{"formula": "monoclinic HfO2", "case": "In–Sc defect pair (InHf–ScHf)", "xc": "r²SCAN", "lowest energy found relative to the nearest pair (charge -2, 4.54 Å apart) [eV]": -0.04}
{"formula": "wurtzite GaN", "sg": "P6_3mc, no. 186", "case": "As–B defect pair (AsN–BGa)", "xc": "r²SCAN", "lowest energy found relative to the nearest pair (charge 0, 3.23 Å apart) [eV]": 1.46, "lowest energy found relative to the nearest pair (charge 0, 3.73 Å apart) [eV]": 1.10, "lowest energy found relative to the nearest pair (charge 0, 3.74 Å apart) [eV]": 0.99, "lowest energy found relative to the nearest pair (charge 0, 4.54 Å apart) [eV]": 0.75}